Calculated properties

Crystal; Case; Functional; Remark; Result
unsupported 6-cation-layer (001) slab cleaved from ferroelectric o-ZrO₂ (Pca21); polar axis ∥ c, biaxial strain ε = -3%, uncapped, P+ and P− faces as in the as-cut film; r²SCAN+rVV10; not checked against measurements; energy of the equally strained parent crystal relative to the unstrained bulk monoclinic (P21/c) phase 128.3 meV per cation
a free-standing (001) film of 6 cation layers cut from tetragonal (P42/nmc) HfO2; indexed on a 3.6 × 3.6 × 5.2 Å cell, at +3% biaxial strain, bare, held to its symmetry; r²SCAN+rVV10; not checked against measurements; energy of the equally strained parent crystal relative to the unstrained bulk monoclinic (P21/c) phase 239.7 meV per cation
a free-standing (111) film of 5 cation layers cut from polar orthorhombic (Pca21) Hf0.5Zr0.5O2; polar axis c, Hf and Zr in alternate planes, at -1.5% biaxial strain, bare; LDA on r²SCAN+rVV10 geometries; not checked against measurements; "energy of the equally strained parent crystal relative to the unstrained bulk monoclinic (P21/c) phase 40.3 meV per cation; electron potential energy in vacuum outside the positive polar surface minus that outside the negative one -1.98 eV"